Calculated properties

Crystal  Symmetry  Method  Result
CsHgFeF$_{6}$  Imma  r2SCAN  max. atomic spin moment m$_{s}$ 4.260 Bohr magnetons
ordered W$_{0.25}$Mo$_{0.75}$S$_{2}$  Imm2  GFN1-xTB (tight binding)  electron band mass 0.84 m0